Within r2SCAN on a learned potential's geometries, an additional He atom in a-Ta$_{2}$N (mean across supercells) (remark: a learned potential made the glass; too high, as those sites weren't relaxed in DFT) is found to have a median of E$_{site}$ − E$_{min}$ over the other sites of 2.56 eV.